Relaxed structures from a DFT study of a Ge vacancy near the interface of GeO2 on Ge(001)

They can include metastable forms and reference structures, such as a clean host or a free molecule. Learned potentials proposed many of the starting structures, and made any amorphous part.

A periodic cell (Ge123H6O63, charge +2), relaxed in HSE06:
192
Lattice="11.3532 0 0 0 11.3532 0 0.4811 -0.3806 28.5721" pbc="T T T"
O 8.134 2.033 0.019
H 4.281 9.303 0.086
O 4.964 4.872 0.161
O 5.775 0.566 0.583
O 8.547 8.241 0.834
O 3.128 2.84 0.87
H 11.138 5.446 1.052
Ge 7.172 1.358 1.334
Ge 1.982 7.424 1.312
Ge 9.729 9.482 1.333
Ge 1.936 1.654 1.439
Ge 4.245 4.04 1.538
Ge 10.159 4.376 1.536
Ge 3.811 9.162 1.516
Ge 7.415 7.113 1.657
Ge 0.146 8.398 2.687
Ge 3.005 11.182 2.72
Ge 8.561 11.184 2.677
Ge 0.143 2.749 2.754
Ge 5.871 2.78 2.85
Ge 2.905 5.634 2.778
Ge 5.698 8.349 2.868
Ge 8.702 5.596 3.029
Ge 10.037 1.264 4.091
Ge 4.439 1.252 4.177
Ge 1.509 4.184 4.206
Ge 1.483 9.883 4.165
Ge 7.14 9.852 4.189
Ge 7.224 4.169 4.321
Ge 4.363 6.908 4.293
Ge 10.152 7.048 4.29
Ge 2.973 2.714 5.562
Ge 8.67 2.684 5.599
Ge 2.923 8.424 5.588
Ge 8.602 8.449 5.609
Ge 11.418 11.258 5.606
Ge 5.776 5.537 5.723
Ge 0.161 5.587 5.68
Ge 5.803 11.246 5.673
Ge 1.533 1.308 7.005
Ge 7.246 1.304 7.05
Ge 10.067 4.145 7.014
Ge 4.352 9.813 7.039
Ge 10.021 9.842 7.045
Ge 4.361 4.099 7.076
Ge 1.566 7.001 7.069
Ge 7.176 7.029 7.074
Ge 11.465 2.739 8.444
Ge 8.622 5.557 8.405
Ge 11.475 8.42 8.442
Ge 2.941 11.218 8.448
Ge 8.625 -0.112 8.487
Ge 5.807 2.696 8.46
Ge 2.984 5.585 8.483
Ge 5.713 8.415 8.54
Ge 4.371 1.274 9.85
Ge 7.207 4.179 9.827
Ge 10.028 7.022 9.844
Ge 10.068 1.321 9.859
Ge 1.624 4.109 9.878
Ge 1.522 9.799 9.901
Ge 7.204 9.818 9.901
Ge 4.266 6.991 10.038
Ge 11.317 5.385 11.117
Ge 8.626 2.759 11.22
Ge 11.502 -0.088 11.254
Ge 3.018 2.685 11.32
Ge 5.82 5.568 11.291
Ge 8.641 8.414 11.321
Ge 5.727 11.194 11.286
Ge 2.722 8.37 11.582
Ge 7.171 1.345 12.57
Ge 1.623 1.221 12.711
Ge 4.433 4.148 12.699
Ge 10.06 4.1 12.748
Ge 7.218 6.974 12.714
Ge 10.181 9.796 12.655
Ge 4.341 9.8 12.809
Ge 0.592 8.341 13.798
Ge 8.65 -0.044 13.927
Ge 2.966 5.637 14.031
Ge 0.237 2.672 14.054
Ge 8.705 5.626 14.111
Ge 5.875 2.742 14.183
Ge 5.782 8.358 14.162
Ge 3.022 -0.104 14.288
Ge 10.412 6.973 15.262
Ge 7.335 9.834 15.318
Ge 10.09 1.277 15.367
Ge 1.659 4.123 15.413
Ge 7.319 4.186 15.547
Ge 4.565 1.253 15.645
Ge 4.249 7.014 15.598
Ge 1.636 9.717 15.666
Ge 9.302 8.894 16.394
Ge 10.954 10.752 16.632
Ge 9.002 2.923 16.808
Ge 11.406 5.302 16.786
Ge 3.362 3.019 16.909
Ge 5.656 5.434 16.865
Ge 6.073 11.124 16.921
O 10.09 4.223 17.242
Ge 2.995 8.383 17.327
O 4.562 4.188 17.469
H 6.978 0.644 17.791
O 8.63 8.42 17.958
H 0.653 5.769 18.087
O 6.255 6.499 18.128
O 10.975 0.108 18.254
O 8.515 2.214 18.341
O 2.496 2.514 18.348
Ge 4.744 9.737 18.416
O 2.181 7.408 18.624
O 3.986 11.086 19.253
O 10.795 7.354 19.443
O 6.797 3.976 19.558
Ge 9.291 8.247 19.559
O 5.614 8.782 19.621
Ge 6.372 7.215 19.727
O 1.135 9.666 19.687
Ge 8.279 3.07 19.848
Ge 11.113 10.734 19.831
Ge 1.047 7.939 19.874
Ge 2.619 2.965 20.04
O 9.68 4.031 20.18
O 3.898 4.126 20.213
O 8.002 7.404 20.349
O 9.684 9.805 20.253
O 1.147 3.777 20.44
Ge 5.527 4.422 20.702
Ge 3.99 0.238 20.917
O 11.486 0.656 20.91
O 5.62 6.151 20.892
O 2.858 1.552 21.017
O 8.038 1.947 21.149
O 5.601 0.76 21.308
Ge 11 3.892 21.313
O 1.324 7.55 21.545
O 3.55 10.224 21.883
Ge 6.581 1.944 22.117
O 5.897 3.555 22.164
O 10.964 5.386 22.158
O 10.712 2.685 22.521
Ge 11.263 1.039 22.599
O 5.691 8.391 22.596
Ge 0.464 6.714 22.84
O 10.115 -0.084 23.218
Ge 4.448 9.498 23.186
O 1.317 0.967 23.625
O 3.379 2.867 23.618
O 10.467 7.535 23.637
O 6.983 1.552 23.744
O 7.715 6.433 23.727
Ge 6.128 7.182 23.806
H 3.896 3.56 24.039
O 4.686 6.161 24.027
O 1.728 6.269 23.96
O 3.256 8.642 24.125
O 5.067 10.837 24.113
Ge 6.581 0.122 24.649
Ge 2.084 2.216 24.576
Ge 9.246 6.723 24.627
Ge 3.208 6.966 24.602
O 7.948 10.396 24.62
Ge 9.56 -0.278 24.87
O 0.937 3.484 24.894
O 10.038 5.251 25.147
O 6.056 8.26 25.19
O 10.462 9.792 25.612
H 9.576 1.013 25.663
O 2.777 1.485 25.998
Ge 11.229 4.294 25.992
O 8.733 7.628 26.047
O 6.416 0.668 26.299
O 3.077 6.77 26.337
Ge 7.1 8.024 26.548
O 1.691 10.164 26.523
O 10.359 3.017 26.827
Ge 11.51 9.45 26.929
O 11.777 7.734 27.006
Ge 2.647 0.141 27.078
O 0.872 5.094 27.199
O 6.392 6.614 27.285
Ge 1.712 6.624 27.44
O 6.883 9.451 27.53
O 4.19 10.78 27.478
Ge 5.926 10.935 27.557
O 8.064 4.32 27.698
Ge 9.328 3.224 28.229
Ge 6.915 5.417 28.439
O 1.778 0.663 28.503
O 10.803 9.926 28.463

A periodic cell (Ge123H6O63, charge -3, net moment 1 μB), relaxed in HSE06:
192
Lattice="11.3532 0 0 0 11.3532 0 0.4811 -0.3806 28.5721" pbc="T T T"
H 4.325 9.321 0.092
O 5.006 4.843 0.155
O 5.803 0.563 0.562
O 8.57 8.242 0.824
O 3.16 2.829 0.861
H 11.148 5.427 1.024
Ge 7.201 1.359 1.342
Ge 2.025 7.436 1.322
Ge 9.758 9.474 1.361
Ge 1.973 1.655 1.49
Ge 3.855 9.179 1.527
Ge 4.274 4.031 1.556
Ge 10.189 4.368 1.572
Ge 7.452 7.126 1.704
Ge 0.186 8.39 2.696
Ge 8.593 11.191 2.69
Ge 0.179 2.751 2.799
Ge 2.936 5.633 2.788
Ge 3.043 11.177 2.758
Ge 5.907 2.779 2.863
Ge 5.723 8.359 2.899
Ge 8.741 5.599 3.065
Ge 10.066 1.262 4.127
Ge 4.483 1.252 4.204
Ge 1.547 4.199 4.241
Ge 1.514 9.869 4.194
Ge 7.179 9.859 4.214
Ge 7.255 4.163 4.35
Ge 4.386 6.907 4.321
Ge 10.216 7.045 4.315
Ge 3.015 2.715 5.577
Ge 8.709 2.692 5.641
Ge 2.948 8.413 5.632
Ge 8.663 8.454 5.611
Ge 0.104 11.255 5.634
Ge 0.202 5.587 5.737
Ge 5.842 11.247 5.707
Ge 5.814 5.541 5.753
Ge 1.563 1.327 7.02
Ge 7.283 1.307 7.094
Ge 4.387 4.099 7.101
Ge 10.099 4.139 7.079
Ge 1.601 7.002 7.145
Ge 7.266 7.025 7.065
Ge 4.39 9.813 7.069
Ge 10.059 9.839 7.08
Ge 8.67 -0.106 8.531
Ge 5.841 2.708 8.498
Ge 0.196 2.754 8.492
Ge 3.015 5.545 8.542
Ge 8.695 5.605 8.468
Ge 5.802 8.387 8.502
Ge 11.477 8.419 8.509
Ge 2.944 11.226 8.455
Ge 4.383 1.281 9.869
Ge 10.124 1.326 9.901
Ge 7.265 4.182 9.857
Ge 1.625 9.753 9.928
Ge 7.222 9.82 9.92
Ge 1.519 4.206 9.983
Ge 10.148 6.926 9.962
Ge 4.354 7.035 9.978
Ge 0.192 -0.147 11.271
Ge 3.004 2.734 11.297
Ge 8.729 2.821 11.269
Ge 5.819 5.559 11.283
Ge 8.684 8.391 11.303
Ge 5.725 11.191 11.318
Ge 0.482 5.891 11.539
Ge 2.627 8.074 11.538
Ge 7.182 1.401 12.529
Ge 10.213 4.262 12.629
Ge 1.623 1.247 12.709
Ge 4.345 4.226 12.745
Ge 7.224 6.972 12.712
Ge 4.249 9.709 12.668
Ge 10.192 9.754 12.715
Ge 8.628 -0.032 13.858
Ge 2.732 5.804 13.895
Ge 0.485 8.197 13.918
Ge 11.569 2.721 14.035
Ge 5.829 2.749 14.113
Ge 8.719 5.599 14.092
Ge 5.732 8.366 14.109
Ge 2.997 -0.164 14.231
Ge 10.079 1.26 15.322
Ge 7.309 9.84 15.253
Ge 1.65 4.171 15.411
Ge 10.258 6.984 15.431
Ge 7.273 4.185 15.504
Ge 4.209 6.972 15.542
Ge 4.505 1.258 15.591
Ge 1.53 9.72 15.645
Ge 9.206 8.93 16.47
Ge 8.959 2.899 16.735
Ge 10.906 10.757 16.658
Ge 11.341 5.266 16.812
Ge 5.618 5.449 16.821
Ge 6.028 11.126 16.841
Ge 3.326 3.049 16.854
Ge 2.95 8.388 17.217
O 10.095 4.104 17.316
O 4.524 4.21 17.493
H 6.907 0.605 17.776
H 0.584 5.672 18.146
O 8.452 8.768 18.101
O 6.372 6.38 18.16
O 10.831 0.136 18.314
O 8.475 2.166 18.299
Ge 4.699 9.71 18.318
O 2.531 2.486 18.359
O 2.128 7.444 18.585
O 3.979 11.058 19.24
O 10.695 7.475 19.375
O 6.745 3.885 19.557
Ge 9.206 8.386 19.606
O 5.522 8.733 19.577
Ge 6.366 7.216 19.681
O 1.108 9.721 19.733
Ge 8.254 3.01 19.785
Ge 0.98 7.986 19.779
Ge 11.075 10.775 19.861
Ge 2.624 2.964 20.015
O 9.623 3.997 20.205
O 3.847 4.174 20.292
O 7.961 7.472 20.398
O 1.133 3.73 20.479
O 9.702 9.845 20.451
Ge 5.511 4.422 20.681
Ge 3.987 0.221 20.877
O 11.516 0.69 20.949
O 5.665 6.141 20.902
O 2.914 1.576 21.035
O 8.031 1.91 21.128
Ge 10.966 3.868 21.296
O 5.6 0.684 21.366
O 1.255 7.543 21.458
O 3.516 10.252 21.907
Ge 6.573 1.928 22.082
O 5.878 3.53 22.147
O 10.919 5.369 22.141
Ge 11.273 1.066 22.623
O 10.696 2.702 22.561
O 5.686 8.417 22.588
Ge 0.435 6.716 22.759
Ge 4.433 9.511 23.176
O 10.134 -0.059 23.257
O 10.451 7.53 23.602
O 1.319 1 23.669
O 6.973 1.552 23.725
O 3.4 2.885 23.655
O 7.701 6.417 23.695
Ge 6.114 7.171 23.76
O 1.713 6.275 23.873
H 3.884 3.622 24.036
O 4.667 6.15 23.955
O 3.249 8.634 24.11
O 5.056 10.813 24.159
Ge 3.186 6.948 24.548
Ge 6.575 0.131 24.637
Ge 2.092 2.252 24.605
Ge 9.236 6.715 24.59
O 7.941 10.4 24.596
Ge 9.547 -0.273 24.889
O 0.953 3.53 24.904
O 10.018 5.245 25.125
O 6.038 8.203 25.177
O 10.443 9.796 25.629
H 9.532 1.007 25.7
O 2.779 1.542 26.04
Ge 11.218 4.316 26
O 8.723 7.625 26.003
O 6.431 0.678 26.288
O 3.08 6.701 26.271
Ge 7.092 7.997 26.535
O 1.667 10.253 26.477
O 10.362 3.028 26.823
O 0.5 7.762 26.906
Ge 11.53 9.465 26.925
Ge 2.655 0.177 27.103
O 0.847 5.135 27.193
O 6.417 6.601 27.307
Ge 1.75 6.639 27.447
O 4.203 10.786 27.422
O 6.899 9.459 27.466
Ge 5.939 10.94 27.549
O 8.108 4.346 27.709
Ge 9.355 3.231 28.261
O 1.805 0.659 28.539
Ge 6.949 5.417 28.491
O 10.837 9.905 28.463
O 8.611 1.66 28.559

A periodic cell (Ge123H6O63, charge -2), relaxed in HSE06:
192
Lattice="11.3532 0 0 0 11.3532 0 0.4811 -0.3806 28.5721" pbc="T T T"
H 4.324 9.311 0.089
O 5.003 4.842 0.153
O 5.801 0.556 0.573
O 8.574 8.235 0.824
O 3.159 2.826 0.861
H 11.149 5.423 1.025
Ge 7.202 1.354 1.34
Ge 2.026 7.43 1.319
Ge 9.761 9.468 1.356
Ge 1.971 1.65 1.479
Ge 4.273 4.028 1.55
Ge 3.855 9.172 1.524
Ge 10.187 4.362 1.565
Ge 7.452 7.117 1.695
Ge 0.188 8.385 2.694
Ge 3.042 11.174 2.75
Ge 8.597 11.184 2.683
Ge 0.177 2.746 2.789
Ge 2.936 5.63 2.784
Ge 5.907 2.777 2.856
Ge 5.726 8.353 2.892
Ge 8.74 5.593 3.058
Ge 10.066 1.257 4.119
Ge 4.482 1.251 4.194
Ge 1.543 4.196 4.231
Ge 1.516 9.866 4.187
Ge 7.18 9.855 4.205
Ge 7.254 4.159 4.342
Ge 4.388 6.905 4.314
Ge 10.214 7.039 4.308
Ge 3.013 2.716 5.566
Ge 8.706 2.684 5.63
Ge 2.951 8.412 5.625
Ge 8.664 8.449 5.603
Ge 0.105 11.25 5.625
Ge 5.814 5.539 5.745
Ge 0.198 5.58 5.731
Ge 5.846 11.248 5.693
Ge 1.563 1.326 7.006
Ge 7.281 1.304 7.087
Ge 4.385 4.098 7.09
Ge 10.092 4.128 7.067
Ge 1.6 6.999 7.13
Ge 7.266 7.02 7.056
Ge 4.398 9.818 7.054
Ge 10.06 9.835 7.07
Ge 2.958 11.239 8.437
Ge 8.672 -0.113 8.521
Ge 0.186 2.74 8.479
Ge 5.838 2.709 8.489
Ge 3.01 5.543 8.53
Ge 8.688 5.592 8.458
Ge 5.811 8.395 8.489
Ge 11.48 8.415 8.498
Ge 4.386 1.291 9.869
Ge 10.116 1.314 9.899
Ge 7.25 4.179 9.857
Ge 10.147 6.913 9.938
Ge 4.357 7.043 9.948
Ge 1.637 9.766 9.893
Ge 7.234 9.819 9.918
Ge 1.506 4.197 9.956
Ge 2.981 2.736 11.292
Ge 8.717 2.811 11.269
Ge 5.81 5.583 11.28
Ge 8.691 8.367 11.299
Ge 0.211 11.2 11.264
Ge 5.735 11.196 11.316
Ge 0.461 5.864 11.516
Ge 2.662 8.112 11.493
Ge 7.193 1.383 12.536
Ge 10.201 4.248 12.616
Ge 1.617 1.246 12.717
Ge 4.295 4.272 12.715
Ge 7.227 6.967 12.722
Ge 4.262 9.717 12.656
Ge 10.268 9.675 12.684
Ge 8.669 -0.077 13.875
Ge 11.554 2.723 14.033
Ge 2.667 5.865 14
Ge 0.559 8.079 14.026
Ge 5.801 2.766 14.123
Ge 8.716 5.575 14.092
Ge 5.731 8.369 14.103
Ge 3 -0.17 14.222
Ge 10.081 1.258 15.332
Ge 7.296 9.839 15.259
Ge 1.601 4.171 15.445
Ge 7.265 4.175 15.511
Ge 10.238 6.939 15.468
Ge 4.487 1.259 15.588
Ge 4.215 7.011 15.571
Ge 1.574 9.706 15.669
Ge 9.197 8.925 16.467
Ge 10.916 10.745 16.645
Ge 6.025 -0.208 16.841
Ge 8.927 2.865 16.763
Ge 5.617 5.449 16.826
Ge 3.316 3.054 16.866
Ge 11.301 5.238 16.878
O 10.05 4.077 17.345
Ge 2.981 8.406 17.274
O 4.527 4.204 17.483
H 6.918 0.634 17.753
O 6.338 6.419 18.146
O 8.482 8.732 18.099
H 0.553 5.63 18.21
O 10.879 0.097 18.3
O 8.457 2.139 18.328
O 2.509 2.508 18.362
Ge 4.728 9.735 18.354
O 2.142 7.432 18.596
O 4.009 11.088 19.255
O 10.722 7.465 19.381
O 6.779 3.92 19.567
Ge 9.23 8.367 19.614
O 5.575 8.765 19.594
Ge 6.377 7.223 19.689
Ge 8.268 3.013 19.808
Ge 1.003 7.971 19.806
O 1.135 9.706 19.75
Ge 11.101 10.761 19.866
Ge 2.631 2.97 20.027
O 9.657 3.981 20.196
O 3.877 4.161 20.268
O 7.981 7.447 20.392
O 9.716 9.838 20.439
O 1.158 3.759 20.504
Ge 5.529 4.431 20.689
Ge 3.999 0.236 20.901
O 11.516 0.693 20.938
O 5.656 6.154 20.895
O 2.906 1.577 21.038
O 8.039 1.928 21.157
Ge 10.982 3.869 21.313
O 5.607 0.715 21.378
O 1.274 7.525 21.478
O 3.536 10.249 21.907
Ge 6.58 1.948 22.112
O 5.892 3.554 22.161
O 10.917 5.37 22.154
Ge 11.289 1.057 22.621
O 10.709 2.693 22.565
O 5.698 8.415 22.596
Ge 0.445 6.706 22.784
Ge 4.446 9.509 23.185
O 10.155 -0.075 23.251
O 10.465 7.53 23.617
O 1.343 0.993 23.654
O 3.409 2.888 23.652
O 7.715 6.421 23.705
O 6.972 1.569 23.752
Ge 6.128 7.175 23.775
O 1.726 6.266 23.892
O 4.683 6.153 23.971
H 3.909 3.603 24.054
O 3.258 8.632 24.113
O 5.066 10.819 24.158
Ge 6.583 0.133 24.649
Ge 2.105 2.244 24.602
Ge 9.247 6.713 24.605
Ge 3.199 6.947 24.56
O 7.951 10.407 24.592
Ge 9.561 -0.275 24.884
O 0.957 3.513 24.906
O 10.033 5.242 25.131
O 6.053 8.216 25.185
O 10.445 9.79 25.632
H 9.554 1.011 25.686
O 2.795 1.528 26.032
Ge 11.229 4.306 26.003
O 8.734 7.619 26.019
O 6.438 0.671 26.301
O 3.091 6.709 26.285
Ge 7.102 7.997 26.545
O 1.673 10.241 26.475
O 10.369 3.021 26.825
O 0.5 7.753 26.917
Ge 11.535 9.458 26.924
Ge 2.662 0.166 27.097
O 0.863 5.122 27.195
O 6.417 6.597 27.304
Ge 1.754 6.632 27.447
O 4.207 10.774 27.429
O 6.907 9.453 27.485
Ge 5.942 10.931 27.558
O 8.106 4.335 27.705
Ge 9.354 3.223 28.255
O 1.807 0.654 28.53
Ge 6.949 5.409 28.482
O 10.845 9.901 28.465
O 8.614 1.651 28.561
